formula & system & theory & remark & result \\
\hline
Sb_5 cluster supported on a WS$_2$ monolayer & energetically best mounded or standing shape & r2SCAN+rVV10 & - & shortest Sb-Sb internuclear distance in the cluster 2.81 Å; shortest interatomic distance to S in the surface 3.52 Å; net Bader charge of the cluster 0.16 e; cluster net spin magnetic moment from Hirshfeld analysis 0.9 Bohr magnetons; adhesion energy of the cluster to the support, without cluster relaxation energy (positive = attractive) 0.74 eV \\
NH3 adsorbed on fluorinated anatase TiO2(001), with 4.7 terminal F per nm² & coverage 0.78 per nm², intact & r2SCAN+rVV10 & the real surface's reconstruction is left out & surface distortion energy 0.73 eV; E$_{def}$(adsorbate) 0.01 eV; interaction energy between the deformed adsorbate and the deformed surface -2.07 eV; E$_c$^nl contribution to E$_{ads}$ -0.19 eV; change in zero-point energy upon adsorption 0.13 eV; highest harmonic wavenumber of the adsorbate 3567 cm⁻¹ \\
substitutional Ge on the Si site plus added H near the a-SiO$_2$/a-InGaZnO$_4$ heterointerface (interface model 2) & 2.5 Å deep in a-SiO$_2$, measured from interface 1 & r2SCAN meta-GGA & one site in one model; not checked against measurements & binding energy (positive if bound) relative to interstitial H 5.0 Å into the amorphous SiO$_2$, Fermi level at the VBM of amorphous InGaZnO$_4$ 0.57 eV; binding energy of H relative to interstitial H at 5.0 Å into the amorphous SiO$_2$, positive for bound, E$_F$ at the a-InGaZnO$_4$ midgap 0.57 eV; energy to release H to an interstitial site 5.0 Å into amorphous SiO$_2$, Fermi level at the CBM of amorphous InGaZnO$_4$ 0.57 eV \\
antipolar orthorhombic (Pbca) HfO$_2$ doped with 3.12 cat.% Ca, charge-compensated by oxygen vacancies on 1.56% of the O sites & epitaxially strained to the (111) plane of the polar phase at +2% biaxial strain, in its own lowest-energy orientation, single Hf$_{31}$CaO$_{63}$ SQS & DFT (PBEsol) & not checked against measurements & energy relative to the polar orthorhombic Pca2_1 film -5.2 meV per formula unit \\
zinc-doped ZrO$_2$ in the polar Pca2_1 phase, Zn on 3.12% of cation sites with compensating V_O on 1.56% of O sites & (111)-oriented film, ε = -2% (biaxial), one Zr$_{31}$ZnO$_{63}$ special quasirandom structure, monodomain, x1 along the long cell axis, x3 along P referenced to fluorite & DFT-LDA & not checked against measurements & effective d$_{33}$ of a film clamped by its substrate, along the film normal -3.73 pm/V \\
wurtzite AlN (0001) film sandwiched between short-circuited SrO-terminated SrNbO$_3$(001) electrodes & 8 cation planes thick, cubic perovskite SrNbO3 strained to fit the film, abrupt single-domain model, at the interface that the polarization points toward & r2SCAN+rVV10 & not checked against measurements; the electrode is strained by up to 5.7%; an electrode reconstructed & areal density of Al(film)–O(electrode) contacts 6.7 per nm²; shortest Al(film)–O(electrode) distance 1.74 Å; average length of interfacial contacts between Al atoms of the film and O atoms of the electrode 1.76 Å; areal density of Al(film)–Sr(electrode) contacts 20.0 per nm²; shortest Al(film)–Sr(electrode) distance 3.10 Å; average length of interfacial contacts between Al atoms of the film and Sr atoms of the electrode 3.40 Å \\
clean Si$_{0.5}$Ge$_{0.5}$(001)-(2×1) surface, pseudomorphically strained to Si (−2.0% strain) & reaction SiH2Cl2(g) → SiHCl2* + H* (dissociative adsorption; SiHCl2 goes to the Si atom and H to the Ge atom) at the two atoms of one dimer (bare Si and bare Ge), A = 2.36 nm² per surface cell & transition-state theory on r2SCAN+rVV10 & this method missed its lab check on barriers; one random arrangement of the alloy & log10 k (s⁻¹) for barrier crossing from the adsorbed state, 800 °C 10.0; log10 k (s⁻¹) for barrier crossing from the adsorbed state, 1000 °C 10.3 \\
amorphous WO3 with 4.1 OH per nm² (a model of tungsten's native oxide) & bis(dimethylamino)dimethylsilane adsorbed, 1.46 nm² cell & rev-vdW-DF2//r2SCAN+rVV10 & not checked against measurements; one patch of a glass that a learned potential made & molecular adsorption energy, E(surface + molecule) − E(surface) − E(molecule) -1.08 eV \\
amorphous indium gallium zinc oxide with an atomic ratio of In:Ga:Zn = 1:3:2 & O atom (neighbours Ga at 1.83 Å (which has 5 O), Ga at 1.83 Å (3 O), Zn at 1.90 Å (4 O); 2.94 Å from the defect) at an O vacancy (charge +1; the missing O was bonded to 3 Ga; nearest metals Ga at 1.7 Å, Ga at 1.8 Å, Ga at 1.9 Å, Zn at 3.5 Å and Zn at 3.5 Å) & LAK on r2SCAN geometries & a learned potential made the glass; this form is never the stable one in HSE06 & N$_s$↑ − N$_s$↓ in the atom's PAW sphere 0.006 electrons; p contribution to the atom's net spin in its projector augmented-wave (PAW) sphere 0.053 electrons \\
a-InGaZnO$_4$ (cooling rate 270 K/ps) & O atom (bonded to 3 In and 1 Zn at 2.06 to 2.30 Å) (the higher in coupling of 2 such), quenched sample no. 4, free of defects & LAK on r2SCAN geometries & such values missed their lab check; a learned potential made the glass & ¹⁷O quadrupole coupling constant (C_Q) 1.79 MHz \\
α-cristobalite SiO$_2$(101) with 4.9 single Si-OH groups per nm² & etch step (*NH)2(*O)SiF + HF(g) + HF(g) → (*NH)(*O)SiF2···*NH2 + HF(g) (HF adding across the Si-N back bond, with a second HF as the proton's relay; NH in place of two of the site's O neighbours), surface area of 1.63 nm² per cell & ωB97M-V//r2SCAN+rVV10 & r2SCAN+rVV10 missed its lab check on barriers; a better way to the gas may need less; a higher saddle may lie on the way; the saddle covers only a later part of the step & E$_a$,overall (largest rise from any state to a later one, incl. desorption) 0.62 eV \\
Al(iPr-amd)Cl2* → AlCl2* + iPr-amd* on Al/Co-terminated CoAl(110) & iPr-amd: N,N'-diisopropylacetamidinate & optB88-vdW//rev-vdW-DF2 & the same calculation in rev-vdW-DF2 missed its lab check; the program warned about an electronic state & activation energy (E$_a$) relative to the adsorbed reactant state 0.07 eV \\